reaction Co(CO)₄* → Co(CO)₃* + CO* on the Al/Co termination of CoAl(110) precovered by CO at 4.4 per nm², in-plane cell area 0.91 nm² by rev-vdW-DF2 (remark: this method missed its lab check on clean surfaces' barriers; no saddle, as the path falls straight to the products) -> barrier along the proposed path, relative to the gas-phase reactant -3.35 eV
Ir(CH₂CHCH₂)(CO)₃* → Ir(CO)₃* + CH₂CHCH₂* on NH-precovered Ir(111) (5.6 NH/nm²), in-plane cell area 1.61 nm² by RPBE//rev-vdW-DF2 (remark: the layer has a lower arrangement that the search missed; the barrier may be far too high, as the path may not begin at the reactant's lowest pose; the layer rearranges into a higher form than its reference, and a lower one may exist; the search may have missed a lower arrangement of the layer; the barrier may be far too high, as the top wasn't joined to the reactant; no saddle, as the path falls straight to the products) -> barrier along the proposed path, relative to the gas-phase reactant 0.65 eV
cleavage of Si₂Cl₆* into SiCl₂SiCl₃* + Cl* on a NbSi₂(101̄2) slab terminated by Si and pre-covered by 6.5 CH₃ per nm², in-plane cell area 1.53 nm² by r²SCAN+rVV10//rev-vdW-DF2 (remark: the same calculation in rev-vdW-DF2 missed its lab check on clean surfaces' barriers; the surface itself rearranges; the layer rearranges into a higher form than its reference, and a lower one may exist; may include a further rebuilding of the surface; any barrier to entering the layer is left out; no saddle, and the path may rise further) -> barrier along the proposed path, relative to the gas-phase reactant 1.41 eV
the reaction Ti(CH3)Cl3* → Ti(CH3)Cl2* + Cl* on Al-terminated γ-TiAl(110) precovered with 6.6 C2H5 per nm², 1.37 nm² cell by rev-vdW-DF2 (remark: this method missed its lab check on clean surfaces' barriers; the barrier may be far too high, as the path may not begin at the reactant's lowest pose; the surface itself rearranges; the layer rearranges into a higher form than its reference, and a lower one may exist; may include a further rebuilding of the surface; the barrier may be far too high, as the top wasn't joined to the reactant; no saddle, as the path falls straight to the products) -> barrier along the proposed path, relative to the gas-phase reactant 1.18 eV
the reaction Al(CH3)2Cl* → Al(CH3)2* + Cl* on Al-terminated RuAl(100) precovered with 3.1 (Cp) per nm², 1.61 nm² cell by optB88-vdW//rev-vdW-DF2 (remark: the same calculation in rev-vdW-DF2 missed its lab check on clean surfaces' barriers; the barrier may be far too high, as the top wasn't joined to the reactant; any barrier to entering the layer is left out; no saddle, as the path falls straight to the products) -> barrier along the proposed path, relative to the gas-phase reactant -0.26 eV
reaction Mo((CH3)3CN)2(N(CH3)2)2* → Mo((CH3)3CN)(N(CH3)2)2* + (CH3)3CN* on Si-terminated tetragonal MoSi2(112) precovered with 4.8 CH3 per nm², in-plane cell area 1.65 nm² by RPBE//rev-vdW-DF2 (remark: the surface itself rearranges; the layer rearranges into a higher form than its reference, and a lower one may exist; getting through the layer probably has a higher barrier; no saddle, and the path may rise further) -> barrier along the proposed path, relative to the gas-phase reactant 8.45 eV
O₃(ads) → O₂(ads) + O(ads) on Rh(211) at an O precoverage of 7.5 nm⁻², in-plane cell area 1.07 nm² by r²SCAN+rVV10//rev-vdW-DF2 (remark: the same calculation in rev-vdW-DF2 missed its lab check on clean surfaces' barriers; the layer rearranges into a higher form than its reference, and a lower one may exist; any barrier to entering the layer is left out; no saddle, as the path falls straight to the products; the slab's lower magnetic state isn't used; the top lies below the separated reactants or products) -> barrier along the proposed path, relative to the gas-phase reactant -2.47 eV